{"formula": "CCHCHC* → CHCHC* + C* on Ru(10-11)", "xc": "harmonic transition-state theory on rev-vdW-DF2", "remark": "this method missed its lab check on barriers", "log10(kf/s⁻¹) at 200 °C": -1.3, "log10(kf/s⁻¹) at 300 °C": 1.2, "log10(kf/s⁻¹) at 400 °C": 3.0, "log10 of the site-normalized backward rate constant in s⁻¹ at unit coverages, 300 °C": -1.4}